Calculated properties

monoclinic potassium bisulfide (space group P2_1/m)
functional: r2SCAN meta-GGA
occupation n_3p per K atom: 6.0
VBM-referenced center of mass of the occupied K 3p partial DOS: -12.62 eV
occupation n_1s per H atom: 0.8
VBM-referenced center of mass of the occupied H 1s partial DOS: -6.81 eV
occupation n_3p per S atom: 5.0
VBM-referenced center of mass of the occupied S 3p partial DOS: -1.23 eV

La8RhIr3Au4 (space group R-3m)
functional: r2SCAN meta-GGA
occupation n_5d per Ir atom: 8.1
Ir 5d-band center vs. EF (occupied states): -2.51 eV
occupation n_5d per Au atom: 9.6
Au 5d-band center vs. EF (occupied states): -4.92 eV

triclinic cesium indium molybdenum fluoride (CsIn2MoF8) (space group P-1)
functional: r²SCAN+U
occupation n_4d per Mo atom: 3.8
VBM-referenced center of mass of the occupied Mo 4d partial DOS: -2.37 eV
occupation n_2p per F atom: 5.6
VBM-referenced center of mass of the occupied F 2p partial DOS: -3.91 eV

YSc2Ag (space group P4mm)
functional: r2SCAN meta-GGA
occupation n_4d per Y atom: 2.2
Y 4d-band center vs. EF (occupied states): -1.20 eV
occupation n_3d per Sc atom: 1.8
Sc 3d-band center vs. EF (occupied states): -0.98 eV
occupation n_4d per Ag atom: 9.7
Ag 4d-band center vs. EF (occupied states): -5.28 eV

monoclinic rhenium dinitride (space group P2_1/c)
functional: r2SCAN meta-GGA
occupation n_5d per Re atom: 4.7
Re 5d-band center vs. EF (occupied states): -4.06 eV
occupation n_2p per N atom: 3.8
N 2p-band center vs. EF (occupied states): -5.16 eV

orthorhombic tantalum iridium carbide (Ta4IrC2) (space group Cmcm)
functional: r2SCAN meta-GGA
occupation n_5d per Ta atom: 3.8
Ta 5d-band center vs. EF (occupied states): -3.65 eV
occupation n_5d per Ir atom: 7.8
Ir 5d-band center vs. EF (occupied states): -3.85 eV
occupation n_2p per C atom: 3.4
C 2p-band center vs. EF (occupied states): -4.86 eV

rhombohedral Rb2Rh(IO3)6 (space group R-3)
functional: r2SCAN meta-GGA
occupation n_2p per O atom: 4.9
VBM-referenced center of mass of the occupied O 2p partial DOS: -2.78 eV

hexagonal Zr-W-Ni compound Zr9W4Ni (space group P6_3/mmc)
functional: r2SCAN meta-GGA
occupation n_4d per Zr atom: 3.0
Zr 4d-band center vs. EF (occupied states): -1.55 eV
occupation n_5d per W atom: 5.0
W 5d-band center vs. EF (occupied states): -2.07 eV
occupation n_3d per Ni atom: 8.8
Ni 3d-band center vs. EF (occupied states): -2.47 eV

triclinic lanthanum aluminum oxide (space group P-1)
functional: r2SCAN meta-GGA
occupation n_2p per O atom: 5.0
VBM-referenced center of mass of the occupied O 2p partial DOS: -1.62 eV

monoclinic PuGeI6 (space group C2/m)
functional: r²SCAN+rVV10
occupation n_6d per Pu atom: 2.4
occupation n_5f per Pu atom: 5.1
VBM-referenced center of mass of the occupied Pu 5f partial DOS: -1.54 eV
occupation n_4s per Ge atom: 1.9
VBM-referenced center of mass of the occupied Ge 4s partial DOS: -6.52 eV
occupation n_4p per Ge atom: 1.9

struvite-type RbMgPO4·6H2O
functional: r²SCAN+rVV10
occupation n_4p per Rb atom: 6.0
VBM-referenced center of mass of the occupied Rb 4p partial DOS: -8.59 eV
occupation n_1s per H atom: 0.4
VBM-referenced center of mass of the occupied H 1s partial DOS: -6.67 eV
occupation n_3p per P atom: 1.1
VBM-referenced center of mass of the occupied P 3p partial DOS: -4.25 eV

tetragonal Ag-Au-Ga compound AgAu7Ga2 (space group I4/mmm)
functional: r2SCAN meta-GGA
occupation n_4d per Ag atom: 9.9
Ag 4d-band center vs. EF (occupied states): -4.47 eV
occupation n_5d per Au atom: 9.7
Au 5d-band center vs. EF (occupied states): -4.61 eV
occupation n_4s per Ga atom: 1.3
Ga 4s-band center vs. EF (occupied states): -7.33 eV